With r2SCAN, we obtain for Mn3Fe9C4 (space group P1) a net magnetic moment of 1.8 μB per atom.

Calculations on PtGe2 (space group No. 64) with r2SCAN yield a formation energy of -0.2 eV per atom.

With r2SCAN, we obtain for GaRh2LaGe (space group No. 107) a formation energy of -0.9 eV per atom.

Calculations on Ga2CuPd3 (space group No. 72) with r2SCAN yield a nearest neighbours (Pd–Ga) of 2.47 Å and a nearest neighbours (Pd–Cu) of 2.56 Å.